First-principles data

HSE06 hybrid DFT predicts that Ni10AlGaAs2 (I4/mmm) (remark: doubtful: it includes the strain energy of another functional's geometry) has an energy of mixing from Ni5GaAs and Ni5AlAs in the P4/mmm structure of 0.669 meV/atom.